DFT results

MACE-MPA-0 (machine-learned potential) gives Cu6 Ta1 Te8 V1 [No. 115] ((110) biaxial strain, ε∥ = +3%, ε⊥ = 0) an energy relative to the unstrained cell of 10.21 meV/atom and a mean in-plane stress, positive in tension of 1.917 GPa.
PBEsol+SOC predicts that Cu2 Mn1 Sc1 [No. 123] has a density of states within about 0.2 eV of the Fermi level of 0.789 states/eV per atom, a largest spin moment on one atom of 2.540 μB and a largest orbital moment on one atom, in size of 0.031 μB.
hybrid DFT (HSE06) gives La4 P1 S1 Te2 [No. 10] (remark: without LO-TO splitting) a top optical phonon of 275 cm-1.
DFT (PBEsol) gives Pt2Cu2Zn [R-3m] an elastic constant C33 of 304.5 GPa, an elastic constant C44 of 47.62 GPa, a Poisson's ratio (Hill average) of 0.342, a longitudinal speed of sound in a polycrystal of 4.508 km/s, a transverse speed of sound in a polycrystal of 2.210 km/s and an elastic Debye temperature of 311.1 K.